We ran B3LYP-D4/C-PCM on Si-F bond breaking in Si(OH)2F-F (etch species: OH⁻, solvent: water) (associative pathway, 3 additional explicit waters, etchant concentration 1 mol/L) (remark: this method missed its lab check) and found that its free-energy increase ΔG at 25 °C between the two states identified by ωB97M-V as setting the barrier is 60.6 kJ mol⁻¹.
When the reaction MoO2Br2* + SiCl3* → MoO2Br* + SiBrCl3* on Si-terminated hexagonal MoSi2(10-11) is calculated with harmonic transition-state theory on optB88-vdW//rev-vdW-DF2 (remark: the same calculation in rev-vdW-DF2 missed its lab check on barriers; the surface itself rearranges; a lower path, on which other bonds change too, may exist; further bonds break past the saddle), the 200 °C forward rate constant per site at unit coverages, log10(k/s⁻¹) is 2.5, the 300 °C forward rate constant per site at unit coverages, log10(k/s⁻¹) is 4.2, the 400 °C forward rate constant per site at unit coverages, log10(k/s⁻¹) is 5.5 and the log10 k_b (s⁻¹ per site, unit coverages) at 300 °C is 7.2.
We ran ωB97M-V//PBE0-D3(BJ) on the gas-phase reaction Al(CH2SiMe3)Cl2 → AlCl2 + CH2SiMe3 (remark: not checked against measurements) and found that its reaction enthalpy for bond cleavage at 298 K is 367.7 kJ mol⁻¹, its reaction free energy at 298 K and 1 bar is 310 kJ mol⁻¹, its reaction free energy at 500 K and 1 bar is 269 kJ mol⁻¹ and its reaction free energy at 700 K and 1 bar is 229 kJ mol⁻¹.
We ran r2SCAN+rVV10 on the reaction Si-H* + Ru(dmpd)2 → Si-Ru(dmpd)* + Hdmpd (with further changes of bonds; Ru(dmpd)2 = bis(2,4-dimethylpentadienyl)ruthenium) on Si(100)-(2×1), with one H on each dimer atom (1.18 nm² cell) (remark: this method missed its lab check on barriers; a lower path may exist; crowded by its periodic images; the saddle may be that of another motion) and found that its activation barrier from the adsorbed state is 1.32 eV and its saddle-point energy relative to the isolated reactants is 0.75 eV.
We ran LAK on r2SCAN geometries on an O atom (bonded to 2 In, 1 Ga and 1 Zn; 3.77 Å from the defect) at interstitial H (charge -1; as H on metal; nearest metals Zn at 1.8 Å, In at 1.9 Å, Zn at 2.7 Å, Ga at 2.7 Å and In at 2.8 Å) in InGaZnO4 in a low-density amorphous state at 5.24 g/cm³ (remark: such values missed their lab check; a learned potential made the glass; usually not the lowest form at this charge; includes a lasting rearrangement of the glass) and found that its ¹⁷O NMR quadrupolar coupling parameter C_Q is -2.08 MHz.
When Cu on Si's site in α-quartz SiO2 [P3221] (charge -1, spin 1, about C2 symmetry, nucleus: Si with 4 O at 1.59 to 1.63 Å, 3.11 Å from the atom with the most spin, mean of 2 alike) is calculated with r2SCAN on HSE06 geometries, the atomic spin population (Voronoi partitioning) is 0.008 electrons.
When a vacuum-separated Hf0.5Zr0.5O2 (100) slab containing 6 cation layers and constructed from the monoclinic structure (space group P21/c) (alternating planes of hafnium and zirconium, uptake of 3 H2O per 27 Å² cell on each face) is calculated with HSE06 on r2SCAN+rVV10 geometries (remark: the same calculation in r2SCAN+rVV10 missed its lab check), the surface energy γ (mean of both faces, relative to the crystal and free H2O at 0 K) is -0.25 J/m^2 and the ΔE per adsorbed H2O with respect to the clean film (negative when adsorption is favored) is -1.123 eV.
We ran r2SCAN + harmonic transition-state theory on a regular Si-O bond near the interface of HfO2/SiO2 on Si(001) (1.7 Å into the amorphous SiO2 from interface 1, the upper (001) face of Si against SiO2, total charge 0, reaction: among the atoms of Si-O + H2, a step that breaks Hf-H and H-H and forms O-H and Si-H) (remark: one path at one site in one model; a more direct path may be much lower; only H's modes are counted; no tunnelling; not checked against measurements) and found that its hydrogen/deuterium rate ratio of the forward reaction at 125 °C is 1.6, its hydrogen/deuterium rate ratio of the forward reaction at 400 °C is 1.8, its H/D KIE for the reverse step at 125 °C is 3.3 and its H/D KIE for the reverse step at 400 °C is 2.2.
When Ta_2 cluster on monolayer MoS2 (no reaction with the surface) is calculated with HSE06+D3(BJ)//r2SCAN+rVV10 (remark: the same calculation in r2SCAN+rVV10 missed its lab check; a much lower form may have been missed; rests on an intact structure that is metastable against reacting with the surface; the heaped form may be barely stable, or a saddle), the energy of the heaped or upright form less the flat-lying form is 1.43 eV.
We ran HSE06 on r2SCAN+rVV10 geometries on the tetragonal P42/nmc phase of Hf0.5Zr0.5O2 with Y (6.25% of cation sites) and Ge (3.12% of cation sites), charge-balanced by vacancies on 1.56% of the O sublattice (fully relaxed, single Zr15Hf14Y2GeO63 SQS) (remark: not checked against measurements) and found that its ΔE_HOMO relative to the polar Pca2_1 phase, aligned at the anions is -0.16 eV and its conduction-band offset relative to the polar Pca21 phase (anion-aligned) is 0.46 eV.
When one H2 molecule in amorphous SiO2 containing one OH for every six silicon atoms (simulated as Si36O75H6) is calculated with transition-state theory on r2SCAN on r2SCAN+rVV10 geometries (remark: not checked against measurements; the glass is a bond-switching model; uncertain by an order of magnitude or more; a real film may be far more permeable), the dilute-gas permeability at 25 °C (log10 of the value in mol/(m s Pa), median of 5 cells) is -21.5, the dilute-gas permeability at 200 °C (log10 of the value in mol/(m s Pa), median of 5 cells) is -18.5 and the dilute-gas permeability at 400 °C (log10 of the value in mol/(m s Pa), median of 5 cells) is -16.9.
We ran DD-PBE0 on hydrogen interstitial defect in amorphous In-Ga-Zn oxide of metal composition In:Ga:Zn = 3:1:2 (simulation cell of 168 atoms, sample ID 7, Fermi level at the conduction band bottom, energies vs. ½H2) (remark: a learned potential made the glass; not checked against measurements; includes a lasting rearrangement of the glass) and found that its energy of formation at the most favourable site as a hydroxyl group with two neighbouring trapped electrons (charge -1) is -0.35 eV.